According to PBEsol+SOC, Ni6HfGe6 (space group P6/mmm) (+1.5% biaxial strain parallel to (0001)) has an average DOS within approximately ±0.4 eV of the Fermi level of 0.585 states/eV per atom.
At the vdW-DF level, BaSrIr2Rh4In8 (space group P2/m) shows an average DOS within approximately ±0.4 eV of the Fermi level of 0.536 states/eV per atom.
At the DFT-HSE06 level, Ti3TaSi4C8 (space group R3m) (at a pressure of 2 GPa) shows an average DOS within approximately ±0.4 eV of the Fermi level of 0.125 states/eV per atom.
At the DFT-PBEsol level, Ag8In3 (space group C2/m) shows an average DOS within approximately ±0.4 eV of the Fermi level of 0.271 states/eV per atom.
According to DFT-PBEsol, CdSnGe2As4 (space group P1) has an average DOS within approximately ±0.4 eV of the Fermi level of 0.226 states/eV per atom.
At the DFT (LDA) level, Pt2Ti2S3Se5 (space group Pm) shows an average DOS within approximately ±0.4 eV of the Fermi level of 0.312 states/eV per atom.
At the vdW-DF-cx level, Ga3B4N4P3 (space group R3m) (at the lattice parameters of Al3B4N4P3) shows an average DOS within approximately ±0.4 eV of the Fermi level of 0.101 states/eV per atom.
At the DFT-PBEsol level, GaMo3C2 (space group P63/mmc) shows an average DOS within approximately ±0.4 eV of the Fermi level of 0.658 states/eV per atom, a VRH shear modulus G of 115.1 GPa, a Young's modulus (Voigt–Reuss–Hill average) of 297.5 GPa, a C11 of 390.4 GPa, a C12 of 170.8 GPa and a C13 of 166.7 GPa.